Computed values

We ran r2SCAN+rVV10 on the band of the wag of NH2 bonded to Si (mixed with the Si-N stretch of NH2 bonded to Si; 4 modes per cell) at the reacting site before the step N-H* + HfCl4 → N-HfCl3* + HCl on NH₂/H-terminated Si(100)-(2×1) (one of each per dimer, all NH₂ on the same side of the dimer row) (cell covering 1.2 square nanometres) and found that its contrib. of named motion to band is 64 %.